DFT results

## trigonal Ru2IrNi [P3m1]
DFT (PBEsol) results
density of electronic states g(E) within roughly 0.2 eV on either side of the Fermi level: 1.000 states/eV per atom
mean Fermi speed: 3.948 10⁵ m/s
polycrystalline shear modulus in the Voigt-Reuss-Hill approximation: 153.4 GPa
aggregate Young's modulus Y (VRH): 396.9 GPa
c11: 574.5 GPa
c12: 200.4 GPa

## Pt, +2.4% shear, axes [110] and [001]
DFT (PBEsol) results
density of electronic states g(E) within roughly 0.2 eV on either side of the Fermi level: 1.761 states/eV per atom
mean Fermi speed: 4.316 10⁵ m/s
intraband plasma frequency ω_p (isotropic average): 8.877 eV
orientationally averaged ρλ figure of merit: 3.535 10⁻¹⁶ Ω m²
energy relative to the unstrained structure: 1.984 meV per atom
shear stress: 1.913 GPa
experiment: unstrained Pt (Fm-3m): plasma energy = 5.1 eV

## L12 ScPd3 [Pm-3m]
r2SCAN meta-GGA results
density of electronic states g(E) within roughly 0.2 eV on either side of the Fermi level: 0.562 states/eV per atom
mean Fermi speed: 4.106 10⁵ m/s
intraband plasma frequency ω_p (isotropic average): 4.930 eV
orientationally averaged ρλ figure of merit: 11.70 10⁻¹⁶ Ω m²

## Ge5Sn [I-4m2]
DFT (PBEsol) results
remark: doubtful
density of electronic states g(E) within roughly 0.2 eV on either side of the Fermi level: 0.047 states/eV per atom

## orthorhombic GaInSb2 [C222]
MS2 results
density of electronic states g(E) within roughly 0.2 eV on either side of the Fermi level: 0.375 states/eV per atom
mean Fermi speed: 11.01 10⁵ m/s

## α-Tl
r2SCAN meta-GGA results
density of electronic states g(E) within roughly 0.2 eV on either side of the Fermi level: 0.412 states/eV per atom
mean Fermi speed: 11.35 10⁵ m/s

## tetragonal TiW3 [P4/mmm]
r2SCAN meta-GGA results
density of electronic states g(E) within roughly 0.2 eV on either side of the Fermi level: 0.683 states/eV per atom
mean Fermi speed: 5.916 10⁵ m/s
intraband plasma frequency ω_p (isotropic average): 6.957 eV
ħω_p,ab: 7.148 eV
Drude plasma energy ħω_p along the c axis: 6.559 eV
orientationally averaged ρλ figure of merit: 7.167 10⁻¹⁶ Ω m²

## bcc Ba, P = 3 GPa
DFT (PBEsol) results
density of electronic states g(E) within roughly 0.2 eV on either side of the Fermi level: 1.293 states/eV per atom
mean Fermi speed: 4.241 10⁵ m/s
polycrystalline shear modulus in the Voigt-Reuss-Hill approximation: 8.01 GPa
aggregate Young's modulus Y (VRH): 20.61 GPa
c11: 20.31 GPa
c12: 13.90 GPa
experiment: Ba (Im-3m) at ambient pressure: C11 = 12.6 GPa (single crystal), C12 = 8 GPa (single crystal); Ba (bcc, Im-3m) at ambient pressure: shear modulus = 4.9 GPa, Young's modulus = 12.8 GPa (300 K, annealed)

## A15 Mo3Ga
r2SCAN meta-GGA results
density of electronic states g(E) within roughly 0.2 eV on either side of the Fermi level: 0.441 states/eV per atom

## cubic NaAg2 [Fd-3m], (001) biaxial strain, ε = +0.5%
DFT (PBE) results
density of electronic states g(E) within roughly 0.2 eV on either side of the Fermi level: 0.271 states/eV per atom
energy relative to the unstrained structure: 0.229 meV per atom
mean in-plane normal stress in the tension-positive convention: 0.332 GPa

## AlB2-type VB2 [P6/mmm], P = 5 GPa
DFT-LDA results
density of electronic states g(E) within roughly 0.2 eV on either side of the Fermi level: 0.375 states/eV per atom
mean Fermi speed: 5.262 10⁵ m/s

## epsilon-HfH2, (001) biaxial strain, ε = -1.6%
DFT (PBE) results
density of electronic states g(E) within roughly 0.2 eV on either side of the Fermi level: 0.206 states/eV per atom
mean Fermi speed: 4.337 10⁵ m/s